When a Zn atom (neighbours O at 1.91, 1.93, 1.96 and 2.00 Å; nearest metal Zn at 2.96 Å; 6.22 Å from the defect) at interstitial H (charge 0; as H on metal; nearest metals Zn at 1.6 Å, In at 2.0 Å, Zn at 2.5 Å, Zn at 2.7 Å and Ga at 3.0 Å) in non-crystalline InGaZnO4 is calculated with HSE06 on r2SCAN geometries (remark: a learned potential made the glass; the structure isn't a minimum in HSE06; the isotropic part lacks core polarization; this form is never the stable one in HSE06), the isotropic value of the ⁶⁷Zn hyperfine A tensor is -0.9 MHz, the zinc-67 principal hyperfine parameter A of smallest magnitude is -0.7 MHz, the intermediate-magnitude principal value of the ⁶⁷Zn hyperfine tensor is -0.9 MHz and the zinc-67 principal hyperfine parameter A of largest magnitude is -1.1 MHz.